Calculated properties

crystal & space group & system & theory & remark & result & lab value \\
\hline
(211) CsAuF$_4$ surface & Immm, no. 71 & - & r2SCAN & - & surface energy 0.22 J/m² & - \\
chalcopyrite CuAlTe$_2$ & - & - & Boltzmann equation in the hybrid HSE06 & - & share of the lattice thermal conductivity that is tunnelling between modes at 300 K by the Boltzmann equation in HSE06 1.24 %; ratio of the best direction's lattice thermal conductivity to the worst's at 300 K by the Boltzmann equation in HSE06 1.02; lattice thermal conductivity in its worst direction at 300 K by the Boltzmann equation in HSE06 8.34 W/(m K); mean width of the phonons, as a share of their frequency, at 300 K by the Boltzmann equation in HSE06 1.09 %; mean lattice thermal conductivity in HSE06 at 300 K 8.39 W/(m K) & thermal conductivity = 0.032 W/(cm K), or 3.2 W/(m K) (chalcopyrite) \\
Pb2ZrTiO6 & Fm-3m & (210) surface & r2SCAN & - & ionization potential 5.23 eV & - \\
Nb$_2$MoRu & Fm$\bar{3}$m, no. 225 & - & r2SCAN, from the Fermi surface & - & mean plasma frequency 4.64 eV & - \\
LaAuCd & P-62m & - & PBEsol & - & bulk modulus 79 GPa & - \\
Co$_8$Ge & I4/mmm, no. 139 & - & r2SCAN & - & root-mean-square Fermi velocity 4.25 10⁵ m/s; plasma frequency along a 4.75 eV; plasma frequency along b 4.75 eV; plasma frequency along c 5.73 eV & - \\
PrNdCo$_4$ & Pmmm, no. 47 & - & r2SCAN & - & volume 19.1 Å³ per atom & - \\
zinc-blende BePo & - & temperature: 600, bands: hse06, carriers: holes, doping: 19 & AMSET without the carriers' screening of phonons (r2SCAN's bands fitted to HSE06's, without spin-orbit coupling) & - & mobility of holes at 600 K by AMSET 112 cm²/(V s); mobility of holes at 600 K by AMSET along the second-best axis 112 cm²/(V s); share of polar phonons in the pure crystal's scattering of holes at 600 K 71 %; rate at which polar phonons scatter holes in the pure crystal at 600 K 30.2 per ps; mobility with 10¹⁹ holes per cm³ at 600 K by AMSET 62 cm²/(V s); conductivity with 10¹⁹ holes per cm³ at 600 K by AMSET 100 S/cm & - \\
NaGd2Te3 & C2/m & - & HSE06 & - & calculated band gap 0.00 eV & - \\
LiBa$_5$Nb$_4$O$_{15}$ & R$\bar{3}$m, no. 166 & - & r2SCAN & - & least plasma energy over polarisations 0.30 eV; ratio of the second-greatest to the greatest of the three principal plasma energies 1; share of sunlight that a flat surface absorbs 82 %; transmittance of daylight through a film 10 nm thick 96 %; plasmonic quality −ε1/ε2 at 633 nm 0.00; reflectance at 633 nm 10 % & - \\
Li$_4$Mn$_2$Ti$_3$V$_3$O$_{16}$ & P1, no. 1 & - & r2SCAN+U & without LO-TO splitting & top optical phonon 793 cm⁻¹ & - \\
Ho$_4$PtCd & F$\bar{4}$3m, no. 216 & - & r2SCAN & 4f levels left out & calculated band gap 0.00 eV & - \\